DFT results

formula & space group & method & remark & conduction-band effective mass [m_0] \\
\hline
Rb$_{2}$NaLiSe$_{2}$ & P$\bar{4}$m2 & DFT (LDA) & - & 0.23 \\
platinum(II) sulfate & I$\bar{4}$ & DFT-PBEsol & doubtful: two programs disagree under PBEsol & 3.64 \\